Computed values

r²SCAN predicts that chalcopyrite MgSnP2 has a ρ_calc of 3.41 g cm⁻³, an energy relative to the most stable decomposition products of -9 meV atom⁻¹ and a crystal binding energy relative to isolated atoms of 3.35 eV atom⁻¹.

r²SCAN gives Bi10Te3 (space group R-3m) a ρ_calc of 8.64 g cm⁻³ and a crystal binding energy relative to isolated atoms of 2.37 eV atom⁻¹.